Computed values

crystal & symmetry & case & functional & remark & result \\
\hline
HgZnSTe & P6$_3$mc, #186 & Te-site Se (Se$_{Te}$), 1 in 8 & r²SCAN0 & - & computed widest gap near the Fermi level 1.464 eV; computed gap between filled and empty levels 1.464 eV \\
Mg$_5$Rh$_6$Bi & - & (010)-oriented slab, about 13 Å thick ({110} on the underlying cubic axes) & DFT-r2SCAN & - & work function 4.27 eV \\
CaYPd$_6$ & P4/mmm, #123 & Ca-site Sr (Sr$_{Ca}$), 1 in 4 & DFT-PBEsol & - & density of states within about 0.4 eV of the Fermi level 0.763 states/eV per atom \\
TiCo$_2$Si & - & (110)-oriented slab, about 8 Å thick & DFT-PBEsol & doubtful & largest spin moment on one atom 0.130 μB \\
Sc$_6$IrAg$_5$ & C2/m, #12 & neutral Sc on the Ag site (Sc$_{Ag}$) (site 2 of 3), 36-atom cell, from the pure elements & DFT-r2SCAN & - & formation energy 1.23 eV \\
(0 1 0) NbCoAs surface & Pnma, #62 & 5.6 Å film & vdW-DF2 & - & density of states within about 0.2 eV of the Fermi level 1.026 states/eV per atom \\
ordered Sc$_{0.5}$Ga$_{0.5}$N & Cm, #8 & - & DFT-HSE06 & - & computed smallest direct gap 3.007 eV \\
Na4TiO4 & P-1 & neutral O vacancy (site 4 of 4), 36-atom cell, from the pure elements & DFT (LDA) & - & formation energy 5.94 eV \\
Fe$_5$Co$_6$In & C2/m, #12 & - & DFT-PBEsol & - & computed band gap 0.00 eV \\
Zr$_3$Ti$_3$CoS$_2$ & P-62m, #189 & - & DFT-r2SCAN & - & volume 16.2 Å³/atom \\
Y3IrPdAgIn3 & P3 & neutral Ir interstitial, 27-atom cell & r²SCAN+D3(BJ) & - & density of states within about 0.4 eV of the Fermi level 0.491 states/eV per atom \\
Ta$_3$Nb$_4$N$_7$ & Amm2, #38 & Nb-site Hf (Hf$_{Nb}$) (site 4 of 4), 12.5% Hf & DFT-PBEsol & - & density of states within about 0.4 eV of the Fermi level 0.220 states/eV per atom \\